DFT results

| compound | symmetry | case | theory | remark | net magnetization [Bohr magnetons per atom] |
|---|---|---|---|---|---|
| (010)-oriented FeN2 surface | Pnnm, no. 58 | slab thickness = 4.6 Å | DFT-LDA | - | 0.36 |
| (101)-oriented Sm2BiO2 surface | I4/mmm, no. 139 | slab thickness = 3.8 Å | DFT (PBEsol) | - | 2.01 |
| Fe3Ir | R-3m, no. 166 | - | DFT (PBEsol) | - | 2.14 |
| (100)-oriented NaNiO2 surface | Pmmn, no. 59 | slab thickness = 7.0 Å | r²SCAN+rVV10 | - | 0.44 |
| CaFe2SiP | I4mm | (100) surface, 7.7 Å film | DFT (PBEsol) | - | 0.31 |
| Fe6Co | R-3m | - | DFT (PBEsol) | - | 2.23 |
| CoNi2Cu | I4/mmm | (100) surface, 3.5 Å film | DFT (r2SCAN) | - | 0.86 |
| Ti2Nb2In | - | (010)-oriented slab, ca. 11 Å thick, in the ordered crystal's own setting, outermost In sites occupied by Sn | DFT (PBEsol) | - | 0.03 |
| (11-20)-oriented Ir3Co surface | R-3m, no. 166 | slab thickness = 8.0 Å | hybrid DFT (HSE06) | - | 0.61 |
| RuIn3 | - | (100)-oriented slab, ≈10 Å thick, In → Tl substitution at the outermost In sites | HISS | - | 0.17 |
| TiAgIn | C2/m, no. 12 | - | PBEsol+SOC | - | 0.19 |
| ferropseudobrookite (FeTi2O5) | - | (001) slab, slab thickness = 20.0 Å | hybrid DFT (HSE06) | - | 0.50 |
| (100)-oriented ScMnRuSi2 surface | I-4m2, no. 119 | slab thickness = 5.8 Å | HSEsol | - | 0.67 |
| Ba2VS4 | I4/mmm, no. 139 | - | hybrid DFT (HSE06) | - | 0.14 |
| TbPtSb | F-43m | - | DFT (PBEsol) | - | 1.99 |
| TaMn2S6 | C2/m, no. 12 | 2D sheet, N = 2 layers | rVV10 | doubtful: the k-mesh, or the interpolation on it, may be too coarse | 0.58 |